Simulation summary

We ran DFT-PBE on MoRu2Co3 (P3m1) and found that its density of states within about 0.2 eV of the Fermi energy is 1.112 states/eV per atom, its spin polarization near the Fermi level is -6.83 % and its largest on-site spin moment is 1.348 μ_B. When an isolated sheet of MoReSe3S (-1.2% uniaxial strain along the shortest lattice vector) is calculated with DFT (LDA), the density of states within about 0.2 eV of the Fermi energy is 0.425 states/eV per atom. We ran DFT (LDA) on IrWO5 (Amm2) (+1.6% (001) biaxial strain) and found that its density of states within about 0.2 eV of the Fermi energy is 0.289 states/eV per atom. We ran DFT-PBEsol on PdNiGe (Amm2) and found that its density of states within about 0.2 eV of the Fermi energy is 0.264 states/eV per atom. We ran DFT-r2SCAN on CdZn9 (Amm2) (+1.5% biaxial strain in the (001) plane) (remark: doubtful: the k-mesh, or the interpolation on it, may be too coarse) and found that its density of states within about 0.2 eV of the Fermi energy is 0.234 states/eV per atom. We ran DFT (LDA) on CoCuAl3 (P3m1) and found that its density of states within about 0.2 eV of the Fermi energy is 0.278 states/eV per atom. When shandite-type Rh3Pb2Se2 is calculated with DFT-PBEsol, the density of states within about 0.2 eV of the Fermi energy is 0.485 states/eV per atom. When Ta2NbWRu4 (P4mm) (pressurized to 2 GPa) is calculated with DFT-r2SCAN, the density of states within about 0.2 eV of the Fermi energy is 0.849 states/eV per atom. When TaNb2C3 (P-3m1) (+1.6% (0001) biaxial strain) is calculated with LAK, the density of states within about 0.2 eV of the Fermi energy is 0.332 states/eV per atom. When rutile NbO2 (P42/mnm) (at 4 GPa) is calculated with DFT-r2SCAN, the density of states within about 0.2 eV of the Fermi energy is 0.438 states/eV per atom. When TaPbS2 (P6_3/mmc) is calculated with RPBE, the density of states within about 0.2 eV of the Fermi energy is 0.326 states/eV per atom. We ran vdW-DF-cx on ordered AgCl0.5I0.5 (Amm2) (remark: doubtful) and found that its density of states within about 0.2 eV of the Fermi energy is 0.033 states/eV per atom. When an isolated sheet of NbWTe4 (in-plane εxx = εyy = +1%) is calculated with DFT-PBE (remark: doubtful: the average over energy may be far from the value at the Fermi level itself, and can even change the other way), the density of states within about 0.2 eV of the Fermi energy is 0.677 states/eV per atom. We ran DFT-PBE on Li2PbNBi (P4mm) and found that its density of states within about 0.2 eV of the Fermi energy is 0.111 states/eV per atom. When ordered Sr0.5Ca0.5RuO3 (Imm2) is calculated with LDA+U, the density of states within about 0.2 eV of the Fermi energy is 0.839 states/eV per atom, the spin polarization near the Fermi level is -2.78 % and the largest on-site spin moment is 0.713 μ_B. When TiNb4CN4 (C2/m) (uniaxial strain ε = +2% along [100]) is calculated with DFT-r2SCAN, the density of states within about 0.2 eV of the Fermi energy is 0.400 states/eV per atom, the energy relative to the unstrained structure is 4.226 meV/atom and the stress along the uniaxial loading direction (positive for tension) is 6.382 GPa. When ThPt (Cmcm) is calculated with LDA (VWN), the density of states within about 0.2 eV of the Fermi energy is 0.695 states/eV per atom and the mean carrier speed at the Fermi energy is 5.181 10⁵ m/s. We ran DFT-PBEsol on Zr3Mo3Si2 (R32) and found that its density of states within about 0.2 eV of the Fermi energy is 1.066 states/eV per atom. When Ga2CO (R-3m) is calculated with DFT (LDA), the density of states within about 0.2 eV of the Fermi energy is 0.139 states/eV per atom. When AgInSe2 (AISe) (P3m1) is calculated with DFT-PBEsol, the density of states within about 0.2 eV of the Fermi energy is 0.182 states/eV per atom. We ran BLYP on LaPt2GeSi (Pmm2) (+1.5% biaxial strain in the (100) plane) and found that its density of states within about 0.2 eV of the Fermi energy is 0.551 states/eV per atom. We ran DFT-r2SCAN on TiMoC2 (R-3m) (+2.4% uniaxial strain along [0001]) and found that its density of states within about 0.2 eV of the Fermi energy is 0.314 states/eV per atom, its mean carrier speed at the Fermi energy is 5.300 10⁵ m/s, its energy relative to the unstrained structure is 8.793 meV/atom and its stress along the uniaxial loading direction (positive for tension) is 11.67 GPa. When TiMoSSe3 (P3m1) is calculated with PBE+D3(BJ), the density of states within about 0.2 eV of the Fermi energy is 0.207 states/eV per atom. We ran SCAN on WC-type tungsten mononitride ((11-20)-plane biaxial strain: -1.5%, cell clamped out of plane) and found that its density of states within about 0.2 eV of the Fermi energy is 0.453 states/eV per atom, its mean carrier speed at the Fermi energy is 7.781 10⁵ m/s, its energy relative to the unstrained structure is 15.70 meV/atom and its mean in-plane stress (negative in compression) is -16.76 GPa.